Crystal; Space group; measured; Method; Result
MgAl2O4 spinel; Fd-3m; density = 3.58 g/cm³ (293 K), cohesive energy = 6.101 eV per atom; r2SCAN+rVV10; "mass density 3.60 g/cc; energy relative to the most stable decomposition products -33 meV atom⁻¹; cohesive energy of the solid 6.26 eV/atom"
AcOI; P4/nmm; -; r2SCAN+rVV10; average volume per atom 28 Å3/atom
Pd3Bi2P; Cmc21; -; r²SCAN; formation energy -0.3 eV/atom
KVTeO5; P-1; -; r²SCAN; formation energy -2.0 eV/atom
NdTcSi; Pnma; -; r²SCAN; average volume per atom 19 Å3/atom
PbTi2O6; P-31m; -; r2SCAN+rVV10; "mass density 6.50 g/cc; energy relative to the most stable decomposition products 14 meV atom⁻¹; cohesive energy of the solid 5.92 eV/atom"
ThPb3; Pm-3m; -; GGA-PBE; formation energy -0.2 eV/atom
Pd(111) with a surface layer of Pd3Sn (T = 285 °C, strain = −2%); -; -; PBE; "lowest ΔE for place exchange with the second layer 0.08 eV; adsorption energy per adsorbed CO -1.62 eV; M-CO stretch of top-site CO 432 cm^-1; atop CO C-O stretch 2060 cm^-1"